Computed values

* SiO2 on Si0.75Ge0.25(110) strained to Si, Si dangling bond (backed by three Si, a centre of the Pb family) with N in place of the Si near the interface, 0.8 Å into the Si0.75Ge0.25 from interface 2: hybrid DFT (HSE06) (remark: one site in one model; one charge is only metastable; this method missed its lab check) (0/-2) charge transition level above the VBM of Si₀.₇₅Ge₀.₂₅ 1.85 eV
* the reaction CH3CH(CH3)CH3* → CH3C(CH3)CH3* + H* on Hf/N-terminated HfN(100): RPBE//rev-vdW-DF2 (remark: the program warned about an electronic state; the reactant is unbound in this method, so this means little) barrier height from the adsorbed reactant to the transition state 1.71 eV
* rutile TiO₂ supercell (8 formula units) containing 1 oxygen vacancy and 2 Bi substituting for Ti, lowest-energy arrangement identified, zero stress, space group Cm (No. 8), axes of the ideal rutile cell with a ≤ b: DFT (LDA) (remark: the same calculation in PBEsol on the r2SCAN+rVV10 structure missed its lab check) electronic dielectric constant along a 6.24, high-frequency dielectric constant along b 6.24, high-frequency dielectric constant along c 7.42
* an isolated pair of neutral Ti and V atoms, lowest electronic state found, head-on collision, by centre-of-mass energy: scalar-relativistic CCSD(T) (remark: not checked against measurements; less sure, as one determinant describes the pair poorly) minimum approach distance at an energy of 1 eV 1.510 angstrom, minimum approach distance at an energy of 3 eV 1.435 angstrom
* a-In–Ga–Zn–O with cation ratio In:Ga:Zn = 2:2:1, Ga atom (bonded to 5 O; to 4 O without the defect; 2.31 Å from the defect) at interstitial H (charge +1; as a hydroxyl; nearest metals Ga at 2.3 Å, Zn at 2.5 Å, Zn at 2.9 Å, In at 3.0 Å and In at 3.1 Å): DFT (r2SCAN) (remark: not checked against measurements; a learned potential made the glass; without the cell's charged background, about 0.2 eV higher per unit of positive charge; with the core hole its sign may differ) initial-state Ga 1s core-level binding energy shift relative to the Ga average in the defect-free film 0.31 eV, initial-state chemical shift of the Ga 1s XPS binding energy from the same atom's defect-free value 0.26 eV
* gas-phase reaction Ge(NEtMe)2 → Ge(NHMe)(NEtMe) + C2H4: transition-state theory on PBE0-D3(BJ) (remark: not checked against measurements) lg(k∞/s⁻¹) at T = 200 °C -17.1, lg(k∞/s⁻¹) at T = 300 °C -11.7, lg(k∞/s⁻¹) at T = 400 °C -7.9
* coherent, periodic (001) multilayer of perovskite-phase SrTiO₃ and LaAlO₃, alternating layers 3 and 1 cation planes thick, unstressed, P4bm structure, pseudocubic setting with a ≤ b: PBEsol on r2SCAN+rVV10 geometries (remark: this method missed its lab check) electronic dielectric constant along a 5.83, high-frequency dielectric constant along b 5.83, high-frequency dielectric constant along c 5.54
* free-standing 1T-PtSe₂ monolayer with an Ni interstitial inside the layer: hybrid DFT (HSE06) (remark: such sites, shapes and spins missed their lab check) d(Ni–Se) to the nearest neighbour at q = -1 2.40 angstrom, Bader charge of Ni for the defect in charge state -1 0.73 e